When Cd3Nd [Fm-3m] is calculated with r²SCAN (remark: not the ground state), the DOS within ~0.4 eV of E_F is 1.284 states/eV per atom, the spin polarization near the Fermi level is 72.23 % and the largest single-site spin moment (m_max) is 3.505 μB.
When Ti3RuAl2 [#123] is calculated with HSE06, the DOS within ~0.4 eV of E_F is 0.510 states/eV per atom and the highest zone-center phonon frequency of the computed cell is 342.9 cm^-1.
When Ba3Pd3Zn3CdSi2 [#8] is calculated with PBEsol, the DOS within ~0.4 eV of E_F is 0.570 states/eV per atom.
We ran r2SCAN+D3(BJ) on AlB2N2P [#156] and found that its DOS within ~0.4 eV of E_F is 0.059 states/eV per atom.
When Sn7Ge3PbSi [#156] (at 3 GPa) is calculated with HSE06, the DOS within ~0.4 eV of E_F is 0.038 states/eV per atom.
We ran MS-B86bl on CoRhSi4 [P4/mmm] and found that its DOS within ~0.4 eV of E_F is 0.263 states/eV per atom.
We ran SCAN on ordered Mg0.6Zn0.3Cd0.1 [#8] and found that its DOS within ~0.4 eV of E_F is 0.310 states/eV per atom.
When ordered Zr2Se0.25S0.75 [#44] is calculated with r²SCAN, the DOS within ~0.4 eV of E_F is 0.509 states/eV per atom, the highest zone-center phonon frequency of the computed cell is 321.2 cm^-1 and the enthalpy of mixing ΔH_mix from the P63/mmc end members Zr2S and Zr2Se is 6.287 meV/atom.
We ran r²SCAN on InCrO2 [#166] and found that its DOS within ~0.4 eV of E_F is 0.074 states/eV per atom, its spin polarization near the Fermi level is 10.08 % and its largest single-site spin moment (m_max) is 2.601 μB.
When Y4Ti4Si3Ge [#107] is calculated with vdW-DF3-opt1, the DOS within ~0.4 eV of E_F is 1.092 states/eV per atom and the enthalpy of mixing ΔH_mix from the P4/nmm end members YTiGe and YTiSi is -0.199 meV/atom.
When NbRu [#59] is calculated with BLYP, the DOS within ~0.4 eV of E_F is 1.216 states/eV per atom.
When W3Mo3Al2C4 [#164] is calculated with HISS, the DOS within ~0.4 eV of E_F is 0.542 states/eV per atom.
We ran r²SCAN on Mg3Hf3NiPd5 [#35] and found that its DOS within ~0.4 eV of E_F is 0.532 states/eV per atom, its highest zone-center phonon frequency of the computed cell is 265.6 cm^-1 and its enthalpy of mixing ΔH_mix from the P4/mmm end members MgHfPd2 and MgHfNi2 is 1.544 meV/atom.
When Ti3Te5Se [#157] is calculated with r2SCAN+D3(BJ), the DOS within ~0.4 eV of E_F is 0.439 states/eV per atom, the highest zone-center phonon frequency of the computed cell is 278.9 cm^-1 and the enthalpy of mixing ΔH_mix from the P-3m1 end members TiTe2 and TiSe2 is 5.464 meV/atom.
When Ag5Ge [#38] is calculated with PBEsol, the DOS within ~0.4 eV of E_F is 0.324 states/eV per atom and the highest zone-center phonon frequency of the computed cell is 174.3 cm^-1.
When Ta2Nb2Pt [Cm] is calculated with r²SCAN, the DOS within ~0.4 eV of E_F is 0.763 states/eV per atom, the highest zone-center phonon frequency of the computed cell is 237.2 cm^-1 and the enthalpy of mixing ΔH_mix from the I4/m end members Ta4Pt and Nb4Pt is -0.023 meV/atom.
When Pt3Sn2Pb [#155] is calculated with LDA, the DOS within ~0.4 eV of E_F is 0.399 states/eV per atom.
When MoRh [#123] is calculated with LDA, the DOS within ~0.4 eV of E_F is 0.658 states/eV per atom.
We ran HSE06 on NiFe [#12] (remark: doubtful: it relaxed to a cell whose proportions differ from the given one's by over 8%) and found that its DOS within ~0.4 eV of E_F is 0.295 states/eV per atom, its spin polarization near the Fermi level is -27.96 % and its largest single-site spin moment (m_max) is 3.429 μB. As measured, Fe0.5Ni0.5 (alloy, Fm-3m) has an ordered moment of 2.6 μB (for Fe, neutron diffraction and magnetometry).
When Nb4CN3 [#42] is calculated with r²SCAN, the DOS within ~0.4 eV of E_F is 0.360 states/eV per atom, the highest zone-center phonon frequency of the computed cell is 637.1 cm^-1 and the enthalpy of mixing ΔH_mix from the P-6m2 end members NbN and NbC is -28.65 meV/atom.
We ran r²SCAN on W2CrMo3 [#38] and found that its DOS within ~0.4 eV of E_F is 0.585 states/eV per atom, its highest zone-center phonon frequency of the computed cell is 288.9 cm^-1 and its enthalpy of mixing ΔH_mix from the I4/mmm end members WCr2 and WMo2 is 35.78 meV/atom.
We ran r2SCAN+SOC on Rh3Pt3Au2Zn4 [#139] (-1.6% uniaxial strain along [001]) and found that its DOS within ~0.4 eV of E_F is 0.649 states/eV per atom.
When V3Mn6ZnCd2 [Cmmm] is calculated with r²SCAN (remark: doubtful), the DOS within ~0.4 eV of E_F is 0.425 states/eV per atom, the spin polarization near the Fermi level is 2.11 %, the highest zone-center phonon frequency of the computed cell is 258.6 cm^-1, the largest single-site spin moment (m_max) is 3.735 μB and the enthalpy of mixing ΔH_mix from the P4/mmm end members VMn2Zn and VMn2Cd is 17.46 meV/atom.
When Sr3Cu2AgAs3 [#155] is calculated with HSE06, the DOS within ~0.4 eV of E_F is 0.093 states/eV per atom, the shear modulus (VRH average) is 36.72 GPa, the Young's modulus E in the Hill approximation is 90.74 GPa, the highest zone-center phonon frequency of the computed cell is 214.9 cm^-1, the enthalpy of mixing ΔH_mix from the P-6m2 end members SrCuAs and SrAgAs is 0.561 meV/atom and the Hill-averaged Poisson ratio is 0.235.
We ran r²SCAN on TaTiPd4Zn2 [#65] and found that its DOS within ~0.4 eV of E_F is 0.549 states/eV per atom, its spin polarization near the Fermi level is 32.92 %, its highest zone-center phonon frequency of the computed cell is 243.6 cm^-1, its largest single-site spin moment (m_max) is 0.516 μB and its enthalpy of mixing ΔH_mix from the I4/mmm end members TiPd2Zn and TaPd2Zn is -6.856 meV/atom.
When Pd3PtSn4 [#6] is calculated with r²SCAN, the DOS within ~0.4 eV of E_F is 0.260 states/eV per atom, the highest zone-center phonon frequency of the computed cell is 188.0 cm^-1 and the enthalpy of mixing ΔH_mix from the Pnma end members PdSn and PtSn is -8.927 meV/atom.
We ran PBEsol on Sc4Pb3Ge [#8] and found that its DOS within ~0.4 eV of E_F is 0.614 states/eV per atom, its highest zone-center phonon frequency of the computed cell is 228.8 cm^-1 and its enthalpy of mixing ΔH_mix from the Cmcm end members ScPb and ScGe is 56.45 meV/atom.
When Ca6AlPbO2 [#225] is calculated with LDA, the DOS within ~0.4 eV of E_F is 0.534 states/eV per atom, the shear modulus (VRH average) is 37.12 GPa, the Young's modulus E in the Hill approximation is 91.82 GPa, the highest zone-center phonon frequency of the computed cell is 348.2 cm^-1, the Hill-averaged Poisson ratio is 0.237 and the polycrystalline P-wave velocity is 5.231 km s⁻¹.
We ran PBEsol on CrRh2Sn [#139] (+1% uniaxial strain along [110]) and found that its DOS within ~0.4 eV of E_F is 0.579 states/eV per atom, its highest zone-center phonon frequency of the computed cell is 249.6 cm^-1, its largest single-site spin moment (m_max) is 2.733 μB, its strain energy per atom is 1.222 meV/atom and its applied uniaxial stress (σ > 0 for tension) is 2.385 GPa.
We ran PBEsol on Ag2HgSnSe2Te2 [#42] and found that its DOS within ~0.4 eV of E_F is 0.170 states/eV per atom, its shear modulus (VRH average) is 13.08 GPa, its Young's modulus E in the Hill approximation is 36.00 GPa, its Hill-averaged Poisson ratio is 0.376, its polycrystalline P-wave velocity is 3.171 km s⁻¹ and its polycrystalline shear wave velocity is 1.413 km s⁻¹.
We ran vdW-DF2 on HfIn5Pt4 [#12] and found that its DOS within ~0.4 eV of E_F is 0.291 states/eV per atom.
When ScAu4 [#87] is calculated with PBEsol, the DOS within ~0.4 eV of E_F is 0.263 states/eV per atom and the highest zone-center phonon frequency of the computed cell is 231.2 cm^-1.